{"compound": "Sc2C", "space_group": "P-3m1", "method": "r²SCAN-L", "DOS near E_F (about ±0.4 eV) [states/eV per atom]": 0.798}
{"compound": "Si5CGe4", "space_group": "P1, No. 1", "system": "P_Ge defect (site 4 of 4), 1/12 substitution", "method": "r²SCAN", "remark": "doubtful: the cells may differ in a second way, such as a distortion that only some of them made, so their differences needn't come from the stated change", "DOS near E_F (about ±0.4 eV) [states/eV per atom]": 0.097}
{"compound": "In4N2PAs", "space_group": "R3m, No. 160", "system": "O_N defect (site 2 of 2), 1/8 substitution", "method": "r²SCAN", "DOS near E_F (about ±0.4 eV) [states/eV per atom]": 0.108}
{"compound": "Zr2TiMnS6", "space_group": "R3", "system": "neutral Zr vacancy (site 1 of 2), 30-atom cell", "method": "r²SCAN", "DOS near E_F (about ±0.4 eV) [states/eV per atom]": 0.296, "spin polarization near E_F [%]": -18.76, "net spin magnetic moment per cell [Bohr magnetons]": 12.9, "largest single-site spin moment (m_max) [Bohr magnetons]": 4.139}
{"compound": "MgZrGa2", "space_group": "P4/mmm", "system": "neutral Mg-on-Ga antisite, 32-atom cell", "method": "HSE06", "DOS near E_F (about ±0.4 eV) [states/eV per atom]": 0.254}
{"compound": "La8PtAs3Te4", "space_group": "R-3m, No. 166", "method": "r²SCAN", "DOS near E_F (about ±0.4 eV) [states/eV per atom]": 0.607}
{"compound": "Zr2TaRh", "space_group": "P4/mmm, No. 123", "system": "W_Ta defect, 1/8 substitution", "method": "GGA-PBEsol", "DOS near E_F (about ±0.4 eV) [states/eV per atom]": 0.880}
{"compound": "Mn10Ge3Si3", "space_group": "P-62m, No. 189", "system": "neutral N_i defect, 32 atoms/cell", "method": "r²SCAN", "DOS near E_F (about ±0.4 eV) [states/eV per atom]": 0.432, "spin polarization near E_F [%]": -21.26, "net spin magnetic moment per cell [Bohr magnetons]": 56.38, "largest single-site spin moment (m_max) [Bohr magnetons]": 3.407}
{"compound": "TiRh2Si", "space_group": "I4/mmm, No. 139", "system": "neutral Ti_Rh defect, 32 atoms/cell", "method": "r²SCAN+rVV10", "DOS near E_F (about ±0.4 eV) [states/eV per atom]": 0.425}
{"compound": "Sc7Ga3N2", "space_group": "Cmmm, No. 65", "system": "neutral Va_N defect, 24 atoms/cell", "method": "r²SCAN", "DOS near E_F (about ±0.4 eV) [states/eV per atom]": 0.605}
{"compound": "Sr3MgAl8", "space_group": "R3m, No. 160", "system": "neutral Sr_Mg defect, 48 atoms/cell", "method": "LDA", "DOS near E_F (about ±0.4 eV) [states/eV per atom]": 0.549}
{"compound": "Cr3PdN", "space_group": "Pm-3m, No. 221", "system": "O_N defect, O doping level: 25%", "method": "HISS", "remark": "not the ground state; doubtful", "DOS near E_F (about ±0.4 eV) [states/eV per atom]": 0.300}
{"compound": "MgCo6SbAs3", "space_group": "P-6m2", "method": "HSE06", "DOS near E_F (about ±0.4 eV) [states/eV per atom]": 0.255, "spin polarization near E_F [%]": 4.57, "largest single-site spin moment (m_max) [Bohr magnetons]": 1.755}
{"compound": "Ba5Sr4Ca4", "space_group": "P-1", "system": "Y substituting for Sr, 1 in 8", "method": "BEEF-vdW", "DOS near E_F (about ±0.4 eV) [states/eV per atom]": 1.475}
{"compound": "Au12CuIn3", "space_group": "Amm2, No. 38", "system": "neutral Va_In defect (site 2 of 2), 32 atoms/cell", "method": "r²SCAN+D3(BJ)-ATM", "DOS near E_F (about ±0.4 eV) [states/eV per atom]": 0.301}
{"compound": "La2Pd3AlSi4", "space_group": "P-4m2, No. 115", "method": "r²SCAN", "DOS near E_F (about ±0.4 eV) [states/eV per atom]": 0.326}